r2SCAN gives BeAl2Te3Se (#1) a lowest optical phonon frequency at Γ (imaginary shown as negative) of 78.43 cm^-1, an orientationally averaged electronic relative permittivity ε_r,∞ of 6.770 and a directionally averaged long-wavelength refractive index of 2.602.